Simulation summary

The reaction Si-C + NH3 → Si-NH2 + H-C of one molecule with one Si-C bond in hydrogenated amorphous silicon carbonitride (a-SiCN:H, 39 at.% H, Si$_{36}$N$_{22}$C$_{28}$H$_{54}$ cell) (at the bond with the most stable TS found) was studied in r2SCAN on r2SCAN+rVV10 geometries (remark: barely checked against measurements; the glass is a bond-switching model; probably about 0.2 eV too low, to judge by coupled cluster on molecules), where its reaction barrier measured from the molecule's most stable state beside the bond equals 0.89 eV. Within rev-vdW-DF2//r2SCAN+rVV10, the reaction OH* + APTES → C9H22NO3Si* + H2O (APTES = (3-aminopropyl)triethoxysilane) on amorphous Al$_{2}$O$_{3}$ with 7.2×10¹⁴ OH/cm² (surface cell area 1.11 nm²) (remark: r2SCAN+rVV10 missed its lab check on barriers; a lower path may exist; crowded by its periodic images; one patch of a glass that a learned potential made; the slab has a lower form) is found to have an E$_{a}$ from the adsorbed state of 1.57 eV and a transition-state energy relative to the separated reactants of -0.51 eV. The etch step (*CH2)(*O)2SiF + HCl(g) → (*CH2)(*O)SiClF + *OH (HCl breaking the Si-O back bond; CH2 in place of one of the site's O neighbours) on (101) surface of α-cristobalite SiO$_{2}$ with a single-silanol density of 4.9 nm⁻² (cell area 1.63 nm²) was studied in rev-vdW-DF2//r2SCAN+rVV10 (remark: r2SCAN+rVV10 missed its lab check on barriers), where its energy barrier from the adsorbed reactants to the transition state equals 1.40 eV, its transition-state energy relative to the separated reactants equals 1.07 eV and its reverse barrier height equals 0.26 eV. Within rev-vdW-DF2//r2SCAN+rVV10, the etch step CCl4(g) → CCl3 (near the surface, with no covalent bond to it) + Cl (on 3 Mo) (CCl4 breaking its C-Cl bond) on monolayer MoS2, with one top S in 16 missing (1.40 nm² cell) (remark: not checked against measurements; the path was followed in a higher electronic state) is found to have an intrinsic activation energy (relative to the adsorbed reactant) of 0.31 eV, a transition-state energy relative to the separated reactants of -0.07 eV, an activation energy of the reverse reaction of 0.44 eV and a highest overall barrier between any state and a later state on the energy profile of 0.31 eV.